First-principles data

Task: estimate the r2SCAN+rVV10 result for NH3 on the bare GaP(110) surface (molecular adsorption, coverage 0.80 nm⁻²).
Answer: shortest adsorbate–surface N–Ga distance 2.08 Å and largest Δd(N-H) on adsorption 0.011 Å

Task: estimate the r2SCAN+rVV10 result for NH3 on the bare GaAs(110) surface (molecular adsorption, coverage 0.74 nm⁻²).
Answer: shortest adsorbate–surface N–Ga distance 2.10 Å and largest Δd(N-H) on adsorption 0.010 Å

Q: What does r2SCAN+rVV10 give for N(ads) on bare GaN(10-10), atomic adsorption (surface coverage 1.01 /nm²) (remark: at best metastable, as a reacted form is lower in r2SCAN+rVV10; a bond of the surface opens)?
A: The shortest adsorbate–surface N–Ga distance is 1.95 Å and the shortest adsorbate N–surface N bond length is 1.28 Å.

Task: estimate the r2SCAN+rVV10 result for HNMe2 adsorbed on hydroxylated β-Ga2O3(010), with 5.8 terminal OH and 5.8 bridging OH per nm² (coverage 0.73 per nm², intact).
Answer: shortest adsorbate–surface N–Ga distance 2.17 Å, shortest N-H···O hydrogen bond length, from adsorbate H to acceptor O 2.16 Å, largest Δd(C-N) on adsorption 0.026 Å and largest Δd(C-H) on adsorption -0.010 Å